DFT results

Formula; Space group; Case; Theory; Result; measured
rock-salt TiN; Fm-3m; -1% biaxial strain in the (111) plane; r²SCAN; lowest zone-center optical phonon frequency (negative if imaginary) 532.9 cm⁻¹; -
monoclinic CdSiGeO₅; C2/c, #15; -; HISS; lowest zone-center optical phonon frequency (negative if imaginary) 33.74 cm⁻¹; -
orthorhombic ordered Sn₀.₁Ge₀.₃Si₀.₆; Imm2, #44; -; GFN1-xTB (tight binding); lowest zone-center optical phonon frequency (negative if imaginary) 40.27 cm⁻¹; -
tetragonal BaCaAsF; P4/nmm, #129; -; HSE; lowest zone-center optical phonon frequency (negative if imaginary) 35.55 cm⁻¹; -
15R-zinc monosulfide; -; +1.6% biaxial strain parallel to (0001); GGA-PBEsol; "lowest zone-center optical phonon frequency (negative if imaginary) 48.63 cm⁻¹; mean electronic dielectric constant ε∞ 6.044; n∞ (orientational average) 2.458; linear birefringence (e-ray index minus o-ray index) -0.004"; "unstrained ZnS (phase not stated): electronic permittivity = 5.14 (298 K), refractive index = 2.35 (nominal, over 0.4-20 um); unstrained ZnS (wurtzite, P63mc): size of the birefringence = 0.004 (single crystal, at 1400 nm)"
full-Heusler ZrRu₂Sn; -; (001) in-plane biaxial strain of +1%, no out-of-plane cell relaxation; HISS; lowest zone-center optical phonon frequency (negative if imaginary) 185.8 cm⁻¹; -
trigonal NbHf₅C₆; P-3m1, #164; -; r²SCAN; lowest zone-center optical phonon frequency (negative if imaginary) 73.98 cm⁻¹; -
cubic titanium monoaluminide; Fd-3m, #227; -; SevenNet-0 (machine-learned potential); lowest zone-center optical phonon frequency (negative if imaginary) 147.5 cm⁻¹; -
hexagonal W₂GaC; P6₃/mmc, #194; under 6 GPa pressure; HSE12; lowest zone-center optical phonon frequency (negative if imaginary) 62.98 cm⁻¹; -
cubic La₃SnO; Pm-3m, #221; -0.8% biaxial strain parallel to (001); DFT-LDA; lowest zone-center optical phonon frequency (negative if imaginary) 96.20 cm⁻¹; -
orthorhombic Ga₂NSb; Pmc2₁, #26; under 4 GPa pressure; r²SCAN; lowest zone-center optical phonon frequency (negative if imaginary) 34.61 cm⁻¹; -
WAlO4; Cmmm; +1.2% biaxial strain in the (010) plane; HSE; lowest zone-center optical phonon frequency (negative if imaginary) 176.4 cm⁻¹; -
hexagonal YFBr₂; P6₃/mmc, #194; -; PET-MAD-S 1.6+D3(BJ) (machine-learned potential); lowest zone-center optical phonon frequency (negative if imaginary) 19.14 cm⁻¹; -
orthorhombic V₉Ti₂Re; Cmmm, #65; +1% biaxial strain parallel to (010); PET-OMat-S (machine-learned potential); lowest zone-center optical phonon frequency (negative if imaginary) 122.5 cm⁻¹; -
Cd3ZnS4; P-43m; -; GGA-PBEsol; "lowest zone-center optical phonon frequency (negative if imaginary) 53.37 cm⁻¹; average κL at 300 K 11.34 W m⁻¹ K⁻¹; isotropic average of the lattice thermal conductivity tensor at 300 K in the absence of isotopic disorder 11.98 W m⁻¹ K⁻¹"; -
α-ditantalum carbide; P-3m1, #164; -; HSE; lowest zone-center optical phonon frequency (negative if imaginary) 135.9 cm⁻¹; -